hybrid DFT (HSE06) run on V2MoRh (Fm-3m) finished: bulk modulus B = 258 GPa